Calculated properties

* ZnTe in P63mc, +2% biaxial strain in the (0001) plane: DFT-PBEsol energy relative to the unstrained cell 7.251 meV/atom, mean in-plane stress, positive in tension 2.046 GPa
* AgCu3O2 in Cmce, +1% biaxial strain in the (001) plane: PET-OMAD-S (machine-learned potential) energy relative to the unstrained cell 0.305 meV/atom, mean in-plane stress, positive in tension 0.315 GPa